Ca2CoTeO6 (space group P21/c), (010) surface, 11.2 Å film | HSE | ionization potential 6.3 eV
(001)-oriented barium orthogermanate surface (space group I4/mmm), film thickness 12.9 Å | GGA-PBEsol | ionization potential 3.1 eV
SrGe₂As₂ (space group R-3m), two-dimensional (2D) nanosheet, 3L | r²SCAN+rVV10 | ionization potential 4.1 eV
ZrBrCl, neutral antisite Br on the Cl sublattice in a sheet, cell size N_atoms = 36 | SG4 | ionization potential 4.2 eV
(010)-oriented Ga₂Al₂NP₃ surface (space group Cm), film thickness 9.1 Å | WC | ionization potential 5.4 eV
(001)-oriented zinc selenide surface (space group P4₂/mnm), film thickness 12.0 Å | r²SCAN+D3(BJ) | ionization potential 6.0 eV [lab value: ZnSe (phase not stated): ionisation energy 6.82 eV (photothreshold)]
(11-20)-oriented Ga₃NPSb surface (space group P3m1), film thickness 7.5 Å | r²SCAN+SOC | ionization potential 4.9 eV
(001)-oriented Ca₃TaN₃ surface (space group Cmcm), film thickness 5.1 Å | r²SCAN | ionization potential 3.3 eV
(100)-oriented Li₂CdSiS₄ surface (space group I-4), film thickness 14.0 Å | r²SCAN | ionization potential 5.9 eV
(100)-oriented Sn₃Ge₄ surface (space group C2/m), hydrogen-terminated film, 14.1 Å thick | HSE | ionization potential 4.6 eV
SrGaTaO5 (space group C2/c), (010) surface, 9.2 Å film | SCAN+rVV10 | ionization potential 5.9 eV
TaMoReS₆, neutral antisite Mo on the S sublattice (next to 1 Re and 2 Ta) in a sheet, cell size N_atoms = 27 | HSEsol (remark: doubtful) | ionization potential 5.9 eV
(11-20)-oriented KAsSeO₆ surface (space group P312), film thickness 7.3 Å | HSE | ionization potential 8.4 eV
Hf₃Zr₂S₈Te₂ (space group Cm), two-dimensional (2D) nanosheet, 1L | r²SCAN+D3(BJ) | ionization potential 5.3 eV
GaBiTe2 (space group R-3m), (10-10) surface, 7.6 Å film | DFT-LDA | ionization potential 4.9 eV
Al2AsSb (space group Pmc21), (010) surface, 21.7 Å film | r²SCAN+D3(BJ) | ionization potential 5.0 eV